Simulation summary

Within PET-OMat-S (machine-learned potential), a neutral N interstitial in Ti6SeS5 (P-6m2) (36-atom cell, from the pure elements) is found to have a formation enthalpy of 1.2 eV.
Neutral Mg on the Zn site ($\mathrm{Mg_{Zn}}$) (site 1 of 5) in Zn$_{5}$MgO$_{6}$ (P3m1) (36-atom cell, from the pure elements) was studied in GGA-PBEsol, where its formation enthalpy equals -2.5 eV.
Within SevenNet-l3i5 (machine-learned potential), neutral Li at an interstitial site ($\mathrm{Li_{i}}$) in Ge$_{2}$N$_{2}$O (Cmc2$_{1}$) (30-atom cell, from the pure elements) is found to have a formation enthalpy of -1.2 eV.
Within GGA-PBE, a neutral N vacancy (site 1 of 3) in GaAl5N6 (P31m) (36-atom cell, from the pure elements) is found to have a formation enthalpy of 5.9 eV.
A neutral In vacancy ($\mathrm{V_{In}}$) (site 4 of 5) in ordered InP$_{0.8}$As$_{0.2}$ (Cm) (30-atom cell, from the pure elements) was studied in SevenNet-l3i5+D3(BJ) (machine-learned potential), where its formation enthalpy equals 2.9 eV.
A neutral Si vacancy in orthorhombic PtSi (Pnma) (32-atom cell, Pt-rich) was studied in PET-MAD-S 1.6 (machine-learned potential), where its formation enthalpy equals -0.5 eV.
Within GGA-PBEsol, a neutral P vacancy ($\mathrm{V_{P}}$) (site 2 of 2) in ordered GaP$_{0.5}$As$_{0.5}$ (R3m) (32-atom cell, from the pure elements) is found to have a formation enthalpy of 3.1 eV.
Within GGA-PBEsol, a neutral native Ga interstitial ($\mathrm{Ga_{i}}$) in AlGa$_{2}$P$_{3}$ (P3m1) (36-atom cell, from the pure elements) is found to have a formation enthalpy of 2.6 eV.
A neutral N vacancy ($\mathrm{V_{N}}$) (site 1 of 8) in GeSi$_{2}$N$_{4}$ (Pm) (28-atom cell, from the pure elements) was studied in GGA-PBEsol, where its formation enthalpy equals 5.3 eV.
A neutral Sc vacancy ($\mathrm{V_{Sc}}$) (next to 3 Se and 3 Te) in a sheet of Sc$_{3}$BiSe$_{2}$Te$_{3}$S (20-atom cell, from the pure elements) was studied in SevenNet-0 (machine-learned potential) (remark: doubtful: the cell, or its vacuum, may be too small for this result), where its formation enthalpy equals 3.5 eV.
Within SevenNet-l3i5 (machine-learned potential), a neutral native Pd interstitial ($\mathrm{Pd_{i}}$) in face-centered cubic palladium (27-atom cell, from the pure elements) is found to have a formation enthalpy of 4.6 eV.
Neutral P on the Ga site ($\mathrm{P_{Ga}}$) (site 2 of 2) in Al$_{2}$Ga$_{2}$BP$_{5}$ (Cm) (30-atom cell, from the pure elements) was studied in MACE-MPA-0+D3(BJ) (machine-learned potential), where its formation enthalpy equals 1.4 eV.
Within GGA-PBEsol, neutral S on the Pt site ($\mathrm{S_{Pt}}$) in a sheet of PtS$_{2}$ (platinum disulphide) (under +2% of biaxial strain in its plane, 36-atom cell, S-rich) is found to have a formation enthalpy of 1.4 eV.
Within LDA, a neutral Ge vacancy ($\mathrm{V_{Ge}}$) in GeSb$_{2}$Te$_{4}$ (GST-124) (R3m) (28-atom cell, from the pure elements) is found to have a formation enthalpy of 0.9 eV.
A neutral O vacancy ($\mathrm{V_{O}}$) (next to 2 Cd and 4 Mg) in ZnCdMg$_{2}$O$_{4}$ (P4/mmm) (32-atom cell, from the pure elements) was studied in GGA-PBE, where its formation enthalpy equals 3.8 eV.
A neutral N vacancy ($\mathrm{V_{N}}$) (site 4 of 8) in ordered In$_{0.5}$Ga$_{0.5}$N (P3m1) (48-atom cell, from the pure elements) was studied in PBE+D3(BJ) (remark: doubtful: it includes the strain energy of another functional's geometry), where its formation enthalpy equals 1.4 eV.